[DFT-r2SCAN] substitutional N at the O site in a-InGaZnO with In:Ga:Zn = 2:3:1, at an O site originally bonded to Ga at 1.86 Å, Ga at 2.06 Å, In at 2.20 Å, In at 2.23 Å (remark: a learned potential made the glass; not checked against measurements, and a related check on crystals missed; one site in one model): charge-state transition level (+1/-1) referenced to the VBM = 0.73 eV
[DFT-HSE06] monoclinic HfO2, calcium replacing hafnium (remark: a charge may not be stable; the host's gap may be too narrow): charge-state transition level (+2/+1) referenced to the VBM = 0.07 eV, charge-state transition level (+2/+1) under the CBM = 5.62 eV
[rev-vdW-DF2] Na on Mo's site in free-standing monolayer 2H-MoS2 (remark: such values missed their lab check): charge-state transition level (-1/-2) referenced to the VBM = 1.91 eV, charge-state transition level (-1/-2) under the CBM = -0.18 eV, ε(-1/-2) vs. vacuum = -4.25 eV
[DFT-HSE06] theta-Al2O3, aluminum–oxygen divacancy, in its lowest form at each charge (remark: not checked against measurements): charge-state transition level (0/-1) referenced to the VBM = 1.62 eV, pressure derivative of the (0/-1) level position above the valence-band maximum = 6 meV/GPa, pressure dependence of the (0/-1) level depth below EC, d(EC − ET)/dP = 39 meV/GPa
[r2SCAN with HSE06 band edges + a polaron self-interaction correction] tetragonal BaTiO3 in P4mm, No. 99, hydrogen replacing oxygen, on the 1b site with 2 Ti neighbours at a mean 2.05 Å (remark: the perfect host is probably unstable at 0 K; the host's gap is unsure; this method missed its lab check): charge-state transition level (+1/0) referenced to the VBM = 3.21 eV, charge-state transition level (+1/0) under the CBM = 0.09 eV
[DFT-HSE06] Se on the Mo sublattice in 2D Janus MoSSe (2H, free-standing monolayer) (remark: such values missed their lab check): charge-state transition level (+1/0) referenced to the VBM = 0.31 eV, charge-state transition level (+1/0) under the CBM = 1.79 eV, ε(+1/0) vs. vacuum = -5.75 eV, charge-state transition level (0/-1) referenced to the VBM = 1.37 eV, charge-state transition level (0/-1) under the CBM = 0.73 eV, ε(0/-1) vs. vacuum = -4.69 eV
[DFT-HSE06] InGaZnO4 in P2/m, No. 10, complex formed by nitrogen replacing oxygen and an indium-site vacancy, with its cations ordered, in its lowest form at each charge (remark: its two charges lie on unlike sites or axes; one charge is only metastable; not checked against measurements): charge-state transition level (+1/0) referenced to the VBM = 2.30 eV, pressure derivative of the (+1/0) level position above the valence-band maximum = 10 meV/GPa, pressure dependence of the (+1/0) level depth below EC, d(EC − ET)/dP = 13 meV/GPa
[r2SCAN with HSE06 band edges] periclase (MgO), palladium interstitial (remark: a lower state may be missing; less sure for a partly filled d or f shell; the host's gap may be too narrow): charge-state transition level (+2/+1) referenced to the VBM = 2.16 eV, charge-state transition level (+2/+1) under the CBM = 4.38 eV, charge-state transition level (+1/0) referenced to the VBM = 3.12 eV, charge-state transition level (+1/0) under the CBM = 3.42 eV
[dielectric-dependent range-separated hybrid r2SCAN] a vacancy of W in free-standing monolayer WSe2 (2H) under 2% biaxial tension (remark: such values missed their lab check): charge-state transition level (+1/0) referenced to the VBM = 0.34 eV, charge-state transition level (+1/0) under the CBM = 1.95 eV, ε(+1/0) vs. vacuum = -5.51 eV, charge-state transition level (0/-1) referenced to the VBM = 1.33 eV, charge-state transition level (0/-1) under the CBM = 0.96 eV, ε(0/-1) vs. vacuum = -4.52 eV
[DD-RSH-CAM] zinc-blende GaP in F-43m, interstitial Cr (remark: a lower state may be missing; a less sure level; less sure for a partly filled d or f shell; a charge may not be stable; this method missed its lab check): charge-state transition level (+2/+1) referenced to the VBM = 0.13 eV, charge-state transition level (+2/+1) under the CBM = 2.19 eV
[DFT-HSE06] GaSb-I, cobalt replacing gallium (remark: an unsure finite-size correction; spin-orbit coupling matters here, and is left out; may be too deep; less sure for a partly filled d or f shell; this method missed its lab check): charge-state transition level (0/-1) referenced to the VBM = 0.06 eV, charge-state transition level (0/-1) under the CBM = 0.82 eV
[r2SCAN+rVV10+SOC] a vacancy of S beside a vacancy of S across the layer in free-standing monolayer 1T-HfS2 (remark: a shallow level, mostly set by the cell's size; depends on the cell's size; such values missed their lab check): charge-state transition level (+2/+1) referenced to the VBM = 0.97 eV, charge-state transition level (+2/+1) under the CBM = 0.60 eV, ε(+2/+1) vs. vacuum = -5.68 eV, charge-state transition level (+1/0) referenced to the VBM = 1.34 eV, charge-state transition level (+1/0) under the CBM = 0.23 eV, ε(+1/0) vs. vacuum = -5.30 eV
[HISS] α-quartz SiO2, oxygen interstitial, net spin 0 μB at charge 0 and 1 μB at charge -1 (remark: this method missed its lab check): charge-state transition level (0/-1) referenced to the VBM = 4.94 eV, charge-state transition level (0/-1) under the CBM = 4.03 eV
[rev-vdW-DF2] In on Sn's site in free-standing monolayer 1T-SnS2 (remark: the same atoms are lower as another defect; such values missed their lab check): charge-state transition level (+2/+1) referenced to the VBM = -0.69 eV, charge-state transition level (+2/+1) under the CBM = 2.17 eV, ε(+2/+1) vs. vacuum = -7.63 eV
[r2SCAN with HSE06 band edges] 3C-SiC in F-43m, Be on Si's site: charge-state transition level (-1/-2) referenced to the VBM = 1.43 eV, charge-state transition level (-1/-2) under the CBM = 0.80 eV; vs expt.: SiC (phase not stated): defect level above the valence band 0.42 eV (for Be, Hall mobility, acceptor, one of two levels of double acceptor, simplified analysis, Hall measurements)
[HISS] monoclinic ZrO2 in P21/c, vacancy of O, on the O site with 3 Zr neighbours at a mean 2.09 Å, net spin 0 μB at charge +2 and 1 μB at charge +1 (remark: this method missed its lab check): charge-state transition level (+2/+1) referenced to the VBM = 4.29 eV, charge-state transition level (+2/+1) under the CBM = 1.85 eV